vdW-DF3-opt2 run on ThS2 [P4/nmm, no. 129] finished: ΔE_f = -2.0 eV/atom; vs experiment: ThS2 (orthorhombic, Pnma): formation enthalpy = -627.6 kJ/mol (298 K)
r²SCAN+rVV10 run on TlGeTe2 [I4/mcm], (100) surface finished: work function Φ = 4.4 eV